Computed values

- Na4H4TeS3 (Cm, no. 8): PBEsol electron band mass 0.22 m₀
- Ca2V2O7 (C2/m): PBEsol electron band mass 1.92 m₀
- Na2AgRhCl6 (R3): PBEsol electron band mass 3.66 m₀
- strontium lithium hafnium selenide (Sr2Li2HfSe5) (C2/m, no. 12): HSE06 electron band mass 0.42 m₀
- Na2CdGeSe4 (I-42m, no. 121): MGGAC electron band mass 0.44 m₀
- RbLi2AsBr6 (R-3, no. 148): GAM electron band mass 0.86 m₀
- potassium lithium palladium oxide (KLiPdO2) (C2/m, no. 12): TASK electron band mass 1.94 m₀
- beryllium lithium gallium selenide (Be2LiGaSe4) (I-42m, no. 121): PBEsol electron band mass 0.41 m₀
- zinc hafnium oxide (ZnHfO3) (R-3, no. 148): r2SCAN+D3(BJ) electron band mass 0.41 m₀
- scandium bismuth oxide (ScBiO4) (Cmmm, no. 65): mBJ electron band mass 0.34 m₀
- BaAg2HfSe2S2 (C2, no. 5): PBEsol (remark: doubtful) electron band mass 0.59 m₀
- CsKRbIrH6 (F-43m, no. 216): PBEsol electron band mass 0.62 m₀
- HgPb2I3Cl (Cm, no. 8): HISS electron band mass 0.43 m₀
- Ga4Al2AsP5 (Cm, no. 8): r2SCAN (remark: doubtful) electron band mass 0.33 m₀
- Ca3SnSe4 (Cmmm): PBEsol (remark: doubtful) electron band mass 0.41 m₀
- Rb2HfCl4Br2 (I4/mmm, no. 139): PBEsol (remark: doubtful) electron band mass 1.37 m₀
- tin titanium fluoride (SnTiF6) (Fm-3m, no. 225): PBEsol (remark: doubtful) electron band mass 4.31 m₀
- Li2AcGaSe3S (Cm): r2SCAN electron band mass 0.46 m₀
- NaCuAsO4 (I-4, no. 82): r2SCAN (remark: doubtful) electron band mass 6.88 m₀
- InAlTeS2 (Cm, no. 8): rVV10 (remark: doubtful: the gap is so narrow that the bands may be inverted) electron band mass 0.14 m₀
- SnSi2Ge3 (I-4m2, no. 119): r2SCAN-L electron band mass 0.11 m₀
- barium strontium tin telluride (Ba3SrSn2Te6) (Cm, no. 8): r2SCAN electron band mass 0.30 m₀
- CuY3N2S2 (P-4m2, no. 115): PBEsol electron band mass 1.98 m₀
- Pt2P3N (P21): HISS electron band mass 0.49 m₀
- Au2Al2Se3Te (C2, no. 5): WC electron band mass 0.13 m₀
- Pb2AlTaO6 (Fm-3m): PBEsol electron band mass 0.26 m₀
- Cs2Li2ZrSe4 (C222): r2SCAN electron band mass 1.08 m₀
- rubidium silver sulfide (RbAgS) (P6_3/mmc, no. 194): vdW-DF3-opt2 electron band mass 0.07 m₀
- Mg2SnSiO6 (R3, no. 146): vdW-DF2 electron band mass 0.37 m₀
- magnesium mercury zinc sulfide (Mg3Hg2ZnS6) (P3m1, no. 156): MS0 electron band mass 0.19 m₀
- potassium iridium telluride (KIrTe2) (P-3m1, no. 164): r2SCAN electron band mass 0.30 m₀
- SrCa3Ge2O8 (Pm, no. 6): r2SCAN electron band mass 0.40 m₀